DFT results

Task: estimate the DD-PBE0 on HSE06 geometries result for a Fe interstitial defect (Fe_i) in α-Ge (at the measured lattice, charge +1, spin 3/2, about C3v symmetry, nucleus: Ge with 4 Ge at 2.43 to 2.49 Å and 1 Fe at 2.57 Å, 2.57 Å from the atom with the most spin) (remark: the isotropic part lacks core polarization).
Answer: isotropic hyperfine coupling A_iso of the ⁷³Ge nucleus 0.68 MHz and b(⁷³Ge) (hyperfine tensor with A∥ = a + 2b) 0.45 MHz